Calculated properties

When C11H10O4 in No. 2 is calculated with r2SCAN+rVV10, the me* at 4° from a is 5.3 m_0 and the electron effective mass at 6° from the c axis is 40 m_0.

We ran r2SCAN+rVV10 on Sn4SF6 in No. 36 and found that its electron effective mass along a is 1.2 m_0, its electron effective mass along the b axis is 1.7 m_0 and its electron effective mass along c is 4.4 m_0.

We ran r2SCAN+rVV10 on C22H32N6O6 in No. 2 and found that its electron effective mass along a direction 6° from [1−10] is 7.3 m_0, its electron effective mass along a direction 17° from [110] is 22 m_0 and its electron m* at 18° relative to the a–b plane normal is 43 m_0.

When FeSeO4Cl in No. 129 is calculated with r2SCAN+U, the electron mass m* in the basal (ab) plane is 9.1 m_0 and the electron effective mass along c is 33 m_0.